Relaxed structures from a DFT study of SiHCl2 adsorbed on Si-terminated CoSi2(111) precovered with 9.0 Cl per nm²

They can include metastable forms and reference structures, such as a clean host or a free molecule. Learned potentials proposed many of the starting structures, and made any amorphous part.

A slab (Cl12Co36HSi73), relaxed in rev-vdW-DF2 with the first 54 atoms held:
122
Lattice="11.3475 0 0 -5.6737 9.8272 0 0 0 27.5" pbc="T T F"
Si 0 2.184 6
Si 3.783 2.184 6
Si 7.565 2.184 6
Si -1.891 5.46 6
Si 1.891 5.46 6
Si 5.674 5.46 6
Si -3.782 8.735 6
Si 0 8.735 6
Si 3.783 8.735 6
Co 1.891 1.092 6.772
Co 5.674 1.092 6.772
Co 9.456 1.092 6.772
Co 0 4.368 6.772
Co 3.783 4.368 6.772
Co 7.565 4.368 6.772
Co -1.891 7.643 6.772
Co 1.891 7.643 6.772
Co 5.674 7.643 6.772
Si 0 0 7.544
Si 3.783 0 7.544
Si 7.565 0 7.544
Si -1.891 3.276 7.544
Si 1.891 3.276 7.544
Si 5.674 3.276 7.544
Si -3.783 6.552 7.544
Si 0 6.552 7.544
Si 3.783 6.552 7.544
Si 1.891 1.092 9.088
Si 5.674 1.092 9.088
Si 9.456 1.092 9.088
Si 0 4.368 9.088
Si 3.783 4.368 9.088
Si 7.565 4.368 9.088
Si -1.891 7.643 9.088
Si 1.891 7.643 9.088
Si 5.674 7.643 9.088
Co 0 0 9.861
Co 3.783 0 9.861
Co 7.565 0 9.861
Co -1.891 3.276 9.861
Co 1.891 3.276 9.861
Co 5.674 3.276 9.861
Co -3.783 6.552 9.861
Co 0 6.552 9.861
Co 3.783 6.552 9.861
Si 0 2.184 10.633
Si 3.783 2.184 10.633
Si 7.565 2.184 10.633
Si -1.891 5.46 10.633
Si 1.891 5.46 10.633
Si 5.674 5.46 10.633
Si -3.782 8.735 10.633
Si 0 8.735 10.633
Si 3.783 8.735 10.633
Si 0.002 0.025 12.165
Si 7.569 0.018 12.168
Si -1.894 3.286 12.181
Si 1.887 3.267 12.182
Si 5.657 3.264 12.169
Si -3.761 6.542 12.166
Si 0.011 6.55 12.182
Si 3.763 6.535 12.167
Si -1.871 9.818 12.169
Co 5.673 5.439 12.943
Co -3.764 8.745 12.94
Co 3.774 8.743 12.942
Co -0.01 2.21 12.993
Co 3.77 2.157 12.956
Co 7.551 2.207 12.953
Co 1.876 5.436 12.992
Co -1.864 5.457 12.994
Co 0.032 8.737 12.952
Si 5.678 7.642 13.543
Si 1.859 1.087 13.722
Si 5.67 1.093 13.727
Si 9.443 1.095 13.69
Si 3.786 4.356 13.697
Si 7.573 4.399 13.717
Si 1.912 7.62 13.718
Si -1.884 7.656 13.693
Si -0.001 4.371 13.815
Si 3.709 2.143 15.206
Si 7.538 2.267 15.201
Si 5.652 5.456 15.228
Si -3.779 8.738 15.226
Si 0.063 8.716 15.2
Si 3.774 8.752 15.227
Si -0.065 2.186 15.285
Si 1.919 5.417 15.286
Si -1.882 5.526 15.285
Co 5.669 7.648 15.76
Co 9.369 1.113 15.994
Co 3.796 4.301 16.006
Co -1.853 7.715 15.999
Co 1.775 1.091 16.071
Co 5.661 1.097 16.112
Co 7.597 4.47 16.064
Co 1.944 7.564 16.066
Co -0.008 4.38 16.319
Si 3.758 0.027 16.519
Si 5.681 3.282 16.518
Si 1.872 9.819 16.511
Si 1.837 3.245 16.642
Si -1.916 3.33 16.603
Si 0.043 6.55 16.618
Si 3.911 6.524 16.691
Si -3.828 6.693 16.697
Si 5.561 9.734 16.684
Cl 2.583 0.461 18.229
Cl 9.049 1.981 18.228
Cl 3.205 3.629 18.237
Cl 6.646 4.066 18.232
Cl -0.992 7.548 18.21
Cl 2.067 8.593 18.221
Cl 5.646 1.092 18.402
Si -0.101 4.427 18.666
Cl 4.242 6.45 18.749
Cl 5.328 9.465 18.737
Cl -3.891 6.951 18.779
H -1.472 4.735 19.174
Cl 0.436 2.696 19.726
Cl 1.101 5.783 19.734

A slab (Cl12Co36HSi73), relaxed in rev-vdW-DF2 with the first 54 atoms held:
122
Lattice="11.3475 0 0 -5.6737 9.8272 0 0 0 27.5" pbc="T T F"
Si 0 2.184 6
Si 3.783 2.184 6
Si 7.565 2.184 6
Si -1.891 5.46 6
Si 1.891 5.46 6
Si 5.674 5.46 6
Si -3.782 8.735 6
Si 0 8.735 6
Si 3.783 8.735 6
Co 1.891 1.092 6.772
Co 5.674 1.092 6.772
Co 9.456 1.092 6.772
Co 0 4.368 6.772
Co 3.783 4.368 6.772
Co 7.565 4.368 6.772
Co -1.891 7.643 6.772
Co 1.891 7.643 6.772
Co 5.674 7.643 6.772
Si 0 0 7.544
Si 3.783 0 7.544
Si 7.565 0 7.544
Si -1.891 3.276 7.544
Si 1.891 3.276 7.544
Si 5.674 3.276 7.544
Si -3.783 6.552 7.544
Si 0 6.552 7.544
Si 3.783 6.552 7.544
Si 1.891 1.092 9.088
Si 5.674 1.092 9.088
Si 9.456 1.092 9.088
Si 0 4.368 9.088
Si 3.783 4.368 9.088
Si 7.565 4.368 9.088
Si -1.891 7.643 9.088
Si 1.891 7.643 9.088
Si 5.674 7.643 9.088
Co 0 0 9.861
Co 3.783 0 9.861
Co 7.565 0 9.861
Co -1.891 3.276 9.861
Co 1.891 3.276 9.861
Co 5.674 3.276 9.861
Co -3.783 6.552 9.861
Co 0 6.552 9.861
Co 3.783 6.552 9.861
Si 0 2.184 10.633
Si 3.783 2.184 10.633
Si 7.565 2.184 10.633
Si -1.891 5.46 10.633
Si 1.891 5.46 10.633
Si 5.674 5.46 10.633
Si -3.782 8.735 10.633
Si 0 8.735 10.633
Si 3.783 8.735 10.633
Si -0.003 0.028 12.175
Si 5.722 3.241 12.152
Si -1.889 3.275 12.188
Si 1.881 3.283 12.171
Si -3.739 6.545 12.163
Si 0.008 6.536 12.198
Si 3.771 6.552 12.159
Si -1.875 9.808 12.164
Si 1.896 9.805 12.174
Co 3.805 2.158 12.891
Co 5.717 5.438 12.905
Co -3.76 8.745 12.93
Co 7.595 2.146 12.957
Co 0 2.219 12.998
Co -1.887 5.438 13.019
Co -0.009 8.732 12.971
Co 3.782 8.723 12.994
Co 1.894 5.46 13.072
Si 3.836 4.338 13.494
Si 5.702 7.628 13.528
Si 1.902 1.098 13.662
Si 5.671 1.11 13.728
Si 7.548 4.34 13.736
Si -1.905 7.63 13.729
Si 9.481 1.085 13.752
Si -0.025 4.377 13.829
Si 1.874 7.682 13.754
Si 3.764 2.324 15.146
Si 7.58 2.148 15.213
Si 5.643 5.465 15.219
Si -3.819 8.778 15.207
Si -0.08 8.79 15.234
Si 0.009 2.219 15.3
Si -2.016 5.434 15.326
Si 1.699 5.634 15.342
Si 3.696 8.76 15.304
Co 3.608 4.546 15.698
Co 5.627 7.67 15.741
Co 1.921 1.154 15.947
Co 9.514 1.106 16.095
Co 5.594 1.283 16.093
Co 7.406 4.27 16.07
Co -1.985 7.609 16.073
Co 1.767 7.8 16.114
Co -0.07 4.405 16.343
Si 3.751 0.055 16.451
Si 9.424 3.27 16.626
Si 1.91 3.413 16.566
Si 3.765 6.632 16.648
Si 7.488 0.106 16.718
Si 7.382 6.546 16.684
Si -0.137 6.568 16.711
Si -5.583 9.756 16.678
Si 5.305 3.515 16.768
Cl 2.292 2.002 18.14
Cl 8.095 3.577 18.249
Cl -2.079 8.692 18.21
Cl 8.957 0.483 18.283
Cl 6.004 0.841 18.3
Cl 0.956 7.452 18.319
Si -0.034 4.253 18.692
Cl 7.138 6.488 18.742
Cl 3.965 6.866 18.7
Cl -5.266 9.521 18.742
Cl 5.022 3.758 18.822
H -0.443 2.896 19.169
Cl 1.75 4.588 19.743
Cl -1.258 5.561 19.791

A slab (Cl12Co36HSi73), relaxed in rev-vdW-DF2 with the first 54 atoms held:
122
Lattice="11.3475 0 0 -5.6737 9.8272 0 0 0 27.5" pbc="T T F"
Si 0 2.184 6
Si 3.783 2.184 6
Si 7.565 2.184 6
Si -1.891 5.46 6
Si 1.891 5.46 6
Si 5.674 5.46 6
Si -3.782 8.735 6
Si 0 8.735 6
Si 3.783 8.735 6
Co 1.891 1.092 6.772
Co 5.674 1.092 6.772
Co 9.456 1.092 6.772
Co 0 4.368 6.772
Co 3.783 4.368 6.772
Co 7.565 4.368 6.772
Co -1.891 7.643 6.772
Co 1.891 7.643 6.772
Co 5.674 7.643 6.772
Si 0 0 7.544
Si 3.783 0 7.544
Si 7.565 0 7.544
Si -1.891 3.276 7.544
Si 1.891 3.276 7.544
Si 5.674 3.276 7.544
Si -3.783 6.552 7.544
Si 0 6.552 7.544
Si 3.783 6.552 7.544
Si 1.891 1.092 9.088
Si 5.674 1.092 9.088
Si 9.456 1.092 9.088
Si 0 4.368 9.088
Si 3.783 4.368 9.088
Si 7.565 4.368 9.088
Si -1.891 7.643 9.088
Si 1.891 7.643 9.088
Si 5.674 7.643 9.088
Co 0 0 9.861
Co 3.783 0 9.861
Co 7.565 0 9.861
Co -1.891 3.276 9.861
Co 1.891 3.276 9.861
Co 5.674 3.276 9.861
Co -3.783 6.552 9.861
Co 0 6.552 9.861
Co 3.783 6.552 9.861
Si 0 2.184 10.633
Si 3.783 2.184 10.633
Si 7.565 2.184 10.633
Si -1.891 5.46 10.633
Si 1.891 5.46 10.633
Si 5.674 5.46 10.633
Si -3.782 8.735 10.633
Si 0 8.735 10.633
Si 3.783 8.735 10.633
Si 3.802 0.013 12.162
Si 7.562 0.006 12.172
Si 1.914 3.282 12.172
Si 5.682 3.281 12.194
Si 9.451 3.266 12.164
Si 0.032 6.541 12.175
Si 3.79 6.545 12.189
Si 7.55 6.516 12.164
Si 5.637 9.796 12.155
Co -0.015 2.172 12.898
Co -1.882 5.434 12.935
Co -3.804 8.708 12.918
Co 3.801 2.195 13.046
Co 7.584 2.19 12.969
Co 1.923 5.444 12.998
Co 5.661 5.468 13.021
Co 0.008 8.745 12.978
Co 3.744 8.72 12.956
Si 1.861 1.066 13.513
Si -1.899 7.631 13.546
Si 5.712 1.088 13.737
Si 9.48 1.079 13.727
Si 0.007 4.352 13.676
Si 7.561 4.385 13.724
Si 5.661 7.672 13.74
Si 3.801 4.388 13.828
Si 1.871 7.624 13.751
Si 0.117 2.117 15.158
Si 7.637 2.214 15.224
Si -1.849 5.452 15.212
Si 3.719 8.723 15.212
Si -3.784 8.751 15.238
Si 3.987 2.261 15.318
Si 1.893 5.425 15.298
Si 5.689 5.581 15.332
Si 0.025 8.782 15.281
Co 2.108 1.142 15.73
Co -1.879 7.649 15.763
Co 0.024 4.29 15.966
Co 9.641 1.045 16.096
Co 5.832 1.117 16.087
Co 7.566 4.449 16.058
Co 1.838 7.582 16.093
Co 5.639 7.825 16.076
Co 3.818 4.41 16.345
Si -1.851 3.255 16.453
Si 1.984 3.184 16.598
Si 3.746 6.575 16.65
Si 7.657 0.012 16.697
Si 5.73 3.366 16.662
Si -0.132 6.491 16.677
Si -3.742 6.692 16.707
Si -1.837 9.786 16.65
Si 0.363 0.185 16.788
Cl 0.583 3.546 18.178
Cl 8.551 3.97 18.214
Cl 4.717 7.575 18.24
Cl 9.06 0.902 18.298
Cl 5.98 2.004 18.301
Cl 1.535 8.413 18.258
Si 3.836 4.426 18.705
Cl -0.566 6.351 18.715
Cl -1.75 9.46 18.696
Cl 0.728 0.308 18.842
Cl -3.744 6.826 18.794
H 5.194 4.735 19.247
Cl 3.269 2.691 19.74
Cl 2.609 5.769 19.755

A slab (Cl10Co36Si72), relaxed in rev-vdW-DF2 with the first 54 atoms held:
118
Lattice="11.3475 0 0 -5.6737 9.8272 0 0 0 27.5" pbc="T T F"
Si 0 2.184 6
Si 3.783 2.184 6
Si 7.565 2.184 6
Si -1.891 5.46 6
Si 1.891 5.46 6
Si 5.674 5.46 6
Si -3.782 8.735 6
Si 0 8.735 6
Si 3.783 8.735 6
Co 1.891 1.092 6.772
Co 5.674 1.092 6.772
Co 9.456 1.092 6.772
Co 0 4.368 6.772
Co 3.783 4.368 6.772
Co 7.565 4.368 6.772
Co -1.891 7.643 6.772
Co 1.891 7.643 6.772
Co 5.674 7.643 6.772
Si 0 0 7.544
Si 3.783 0 7.544
Si 7.565 0 7.544
Si -1.891 3.276 7.544
Si 1.891 3.276 7.544
Si 5.674 3.276 7.544
Si -3.783 6.552 7.544
Si 0 6.552 7.544
Si 3.783 6.552 7.544
Si 1.891 1.092 9.088
Si 5.674 1.092 9.088
Si 9.456 1.092 9.088
Si 0 4.368 9.088
Si 3.783 4.368 9.088
Si 7.565 4.368 9.088
Si -1.891 7.643 9.088
Si 1.891 7.643 9.088
Si 5.674 7.643 9.088
Co 0 0 9.861
Co 3.783 0 9.861
Co 7.565 0 9.861
Co -1.891 3.276 9.861
Co 1.891 3.276 9.861
Co 5.674 3.276 9.861
Co -3.783 6.552 9.861
Co 0 6.552 9.861
Co 3.783 6.552 9.861
Si 0 2.184 10.633
Si 3.783 2.184 10.633
Si 7.565 2.184 10.633
Si -1.891 5.46 10.633
Si 1.891 5.46 10.633
Si 5.674 5.46 10.633
Si -3.782 8.735 10.633
Si 0 8.735 10.633
Si 3.783 8.735 10.633
Si 1.912 3.253 12.172
Si 5.688 3.252 12.176
Si 9.46 3.267 12.171
Si -3.762 6.547 12.161
Si 3.802 6.538 12.16
Si 0.023 6.555 12.172
Si -5.661 9.82 12.161
Si -1.86 9.826 12.175
Si 1.897 9.824 12.174
Co 5.711 5.449 12.943
Co 3.783 8.709 12.941
Co -3.775 8.752 12.94
Co 0.021 2.171 12.986
Co 3.792 2.154 13
Co 7.56 2.189 12.993
Co -1.887 5.447 12.978
Co 1.907 5.461 12.975
Co 0.036 8.738 12.994
Si 9.462 1.071 13.578
Si 0.01 4.364 13.597
Si 3.806 4.37 13.58
Si -1.892 7.648 13.583
Si 5.686 7.638 13.622
Si 1.883 1.081 13.76
Si 5.683 1.085 13.785
Si 7.579 4.379 13.753
Si 1.914 7.623 13.753
Si 5.68 5.456 15.239
Si -3.772 8.72 15.237
Si 3.8 8.721 15.239
Si 0.037 2.144 15.33
Si 3.74 2.086 15.29
Si 7.527 2.262 15.285
Si -1.916 5.442 15.32
Si 1.911 5.485 15.319
Si 0.108 8.726 15.285
Co 9.415 1.124 15.81
Co 3.777 4.292 15.812
Co 0.009 4.358 15.821
Co -1.817 7.655 15.816
Co 5.685 7.636 15.878
Co 1.853 1.033 16.117
Co 7.558 4.423 16.109
Co 1.962 7.613 16.11
Co 5.682 1.083 16.168
Si 7.644 0.061 16.591
Si 5.582 3.296 16.594
Si -1.861 9.718 16.603
Si -1.846 3.268 16.675
Si 1.874 3.307 16.68
Si 3.864 6.424 16.694
Si -0.019 6.505 16.68
Si -3.711 6.67 16.694
Si 5.534 9.813 16.697
Cl 2.621 0.42 18.28
Cl 6.634 4.058 18.271
Cl 2.095 8.602 18.273
Cl 5.665 1.089 18.458
Cl -1.635 3.141 18.741
Cl 1.873 3.551 18.746
Cl -0.227 6.377 18.746
Cl 4.114 6.226 18.756
Cl -3.66 6.986 18.757
Cl 5.23 9.695 18.758
